Q: What does PBE0-D3(BJ)//ωB97X-D3(BJ) give for the gas-phase dissociative ionization e⁻ + As(tBu)Cl2 → As(tBu)Cl⁺ + Cl + 2 e⁻ (remark: not checked against measurements)?
A: The thermochemical threshold energy at 0 K is 11.12 eV.

Q: What does B2GP-PLYP-D3(BJ)//ωB97X-D3(BJ) give for the formation of the RuOBr2⁺/Br⁻ ion pair in electron collisions with free RuOBr3 molecules (remark: not checked against measurements; spin-contaminated)?
A: The thermochemical threshold energy at 0 K is 8.18 eV.

Q: What does CCSD(T)//ωB97X-D3(BJ) give for the gas-phase dissociative ionization e⁻ + GaH(OMe)2 → Ga(OMe)2 + H⁺ + 2 e⁻ (remark: not checked against measurements)?
A: The thermochemical threshold energy at 0 K is 17.06 eV.

Task: estimate the r2SCAN-D4//ωB97X-D3(BJ) result for gas-phase negative ion formation via e⁻ + SiHFI → SiHI⁻ + F (remark: not checked against measurements).
Answer: thermochemical threshold energy at 0 K 3.61 eV

Q: What does PBE0-D3(BJ)//ωB97X-D3(BJ) give for the gas-phase dissociative electron attachment e⁻ + MoO2(NMe2)2 → MoO2(NMe2) + NMe2⁻ (remark: not checked against measurements)?
A: The thermochemical threshold energy at 0 K is 2.89 eV.

Q: What does ωB97M-V//ωB97X-D3(BJ) give for the gas-phase ion-pair formation e⁻ + Mo(CO)3(CNMe) → Mo(CO)2(CNMe)⁻ + CO⁺ + e⁻ (CNMe: methyl isocyanide) (remark: not checked against measurements)?
A: The thermochemical threshold energy at 0 K is 15.16 eV.

Task: estimate the r2SCAN-D4//ωB97X-D3(BJ) result for SH⁻ formation from gaseous BBr2(SH) by electron-induced ion-pair dissociation, leaving BBr2⁺ (remark: not checked against measurements).
Answer: thermochemical threshold energy at 0 K 9.30 eV

Task: estimate the ωB97M-V//ωB97X-D3(BJ) result for the CF3⁺ + In + 2e⁻ fragmentation channel of gas-phase In(CF3) under electron ionization (remark: not checked against measurements).
Answer: thermochemical threshold energy at 0 K 11.42 eV

Q: What does B2GP-PLYP-D3(BJ)//ωB97X-D3(BJ) give for the gas-phase ion-pair formation e⁻ + GeCl3(OMe) → GeCl3⁻ + OCH3⁺ (rearranged) + e⁻ (remark: not checked against measurements)?
A: The thermochemical threshold energy at 0 K is 7.07 eV.

Q: What does B2GP-PLYP-D3(BJ)//ωB97X-D3(BJ) give for the gas-phase dissociative ionization e⁻ + CH2FCN → CH2F + CN⁺ + 2 e⁻ (parent molecule: fluoroacetonitrile) (remark: this method's mean absolute error is over its lab check's limit)?
A: The thermochemical threshold energy at 0 K is 19.08 eV.

Task: estimate the B2GP-PLYP-D3(BJ)//ωB97X-D3(BJ) result for the formation of the TaCl4⁺/I⁻ ion pair in electron collisions with free TaCl4I molecules (remark: not checked against measurements).
Answer: thermochemical threshold energy at 0 K 6.51 eV

Q: What does PBE0-D3(BJ)//ωB97X-D3(BJ) give for the gas-phase dissociative ionization e⁻ + LaCl2(NCO) → LaCl2⁺ + NCO + 2 e⁻ (remark: not checked against measurements)?
A: The thermochemical threshold energy at 0 K is 11.09 eV.

Q: What does B2GP-PLYP-D3(BJ)//ωB97X-D3(BJ) give for the gas-phase dissociative electron attachment e⁻ + SiMe(NHMe) → Si(NHMe) + CH3⁻ (remark: not checked against measurements)?
A: The thermochemical threshold energy at 0 K is 3.08 eV.

Q: What does PBE0-D3(BJ)//ωB97X-D3(BJ) give for the dissociative (e,2e) reaction of gas-phase GeHFCl2 leading to neutral GeHFCl and the Cl⁺ ion (remark: not checked against measurements)?
A: The thermochemical threshold energy at 0 K is 16.96 eV.

Q: What does CCSD(T)//ωB97X-D3(BJ) give for dissociative electron attachment to gas-phase GeF4 yielding F⁻ and GeF3 (remark: not checked against measurements)?
A: The thermochemical threshold energy at 0 K is 2.09 eV.

Task: estimate the ωB97M-V//ωB97X-D3(BJ) result for the gas-phase dissociative electron attachment e⁻ + SiOF(OH) → SiO(OH) + F⁻ (remark: not checked against measurements).
Answer: thermochemical threshold energy at 0 K 2.97 eV

Q: What does ωB97M-V//ωB97X-D3(BJ) give for the dissociative (e,2e) reaction of gas-phase GeCl2(CO) leading to neutral GeCl(CO) and the Cl⁺ ion (remark: not checked against measurements)?
A: The thermochemical threshold energy at 0 K is 16.84 eV.

Q: What does ωB97M-V//ωB97X-D3(BJ) give for the formation of the FeCl⁺/Cl⁻ ion pair in electron collisions with free FeCl2 molecules (remark: not checked against measurements)?
A: The thermochemical threshold energy at 0 K is 9.04 eV.

Task: estimate the PBE0-D3(BJ)//ωB97X-D3(BJ) result for the gas-phase ion-pair formation e⁻ + EtCOOH → CH3CH2CO2⁺ (rearranged) + H⁻ + e⁻ (parent molecule: propionic acid) (remark: not checked against measurements).
Answer: thermochemical threshold energy at 0 K 11.09 eV

Q: What does ωB97M-V//ωB97X-D3(BJ) give for the gas-phase dipolar dissociation e⁻ + HfCl2(NH3) → HfCl2⁻ + NH3⁺ + e⁻ (remark: not checked against measurements; spin-contaminated)?
A: The thermochemical threshold energy at 0 K is 9.62 eV.

Q: What does CCSD(T)//ωB97X-D3(BJ) give for the dissociative (e,2e) reaction of gas-phase PdI2 leading to neutral PdI and the I⁺ ion (remark: not checked against measurements; includes a large, rough spin-orbit shift)?
A: The thermochemical threshold energy at 0 K is 11.97 eV.

Task: estimate the ωB97M-V//ωB97X-D3(BJ) result for the gas-phase dissociative electron attachment e⁻ + C2H5I → C2H5 + I⁻ (parent molecule: iodoethane) (remark: not checked against measurements).
Answer: thermochemical threshold energy at 0 K -0.64 eV

Q: What does CCSD(T)//ωB97X-D3(BJ) give for the gas-phase dissociative electron attachment e⁻ + WCp → W⁻ + Cp (remark: not checked against measurements; some of this molecule's thresholds have a large triples correction; a ground state's spin is unsure; a structure keeps a stray imaginary mode)?
A: The thermochemical threshold energy at 0 K is 2.33 eV.

Q: What does r2SCAN-D4//ωB97X-D3(BJ) give for the gas-phase dissociative ionization e⁻ + PCl2(OEt) → PCl2⁺ + OEt + 2 e⁻ (remark: not checked against measurements; a structure keeps a stray imaginary mode)?
A: The thermochemical threshold energy at 0 K is 12.14 eV.